Computed values

Crystal  Symmetry  System  Theory  Remark  Result
copper  Fm-3m  solute element Si at the (111)-oriented free surface, silicon coverage of one atom per 7.6 Å of step, on unreconstructed vicinal (332) with terraces of width 11.7 Å and close-packed B steps exposing triangular microfacets  RPBE on rescaled PBEsol geometries  not checked against measurements; sensitive to the k-mesh; the binding is too near zero to tell its sign  binding energy to the step (from its best terrace site to its best step site, positive if it gathers at steps) 0.02 eV; change in the step energy per length (on moving the Si from the terrace to the step) -3 meV/Å; log10 of the ratio of its best step site's occupancy to its best terrace site's (dilute Boltzmann estimate at 25 °C) 0.3; log10 of the ratio of its best step site's occupancy to its best terrace site's (dilute Boltzmann estimate at 200 °C) 0.2; log10 of the ratio of its best step site's occupancy to its best terrace site's (dilute Boltzmann estimate at 400 °C) 0.1
ruthenium  P63/mmc  solute element Al at the (0001)-oriented free surface, unreconstructed vicinal (01-19) surface, close-packed A-type step (square microfacet), alternating A and B steps, average terrace width 10.5 Å, one Al per 8.1 Å of step length  r2SCAN+rVV10 on rescaled PBEsol geometries  not checked against measurements  binding energy to the step (from its best terrace site to its best step site, positive if it gathers at steps) 0.12 eV; change in the step energy per length (on moving the Al from the terrace to the step) -15 meV/Å; log10 of the ratio of its best step site's occupancy to its best terrace site's (dilute Boltzmann estimate at 25 °C) 2.1; log10 of the ratio of its best step site's occupancy to its best terrace site's (dilute Boltzmann estimate at 200 °C) 1.3; log10 of the ratio of its best step site's occupancy to its best terrace site's (dilute Boltzmann estimate at 400 °C) 0.9